DFT results

Hf2N4NbTi (space group No. 74), Imma configuration, 62% heteroatomic pairs; PET-MAD-S 1.6 (machine-learned potential); volume: 10.9 A^3/atom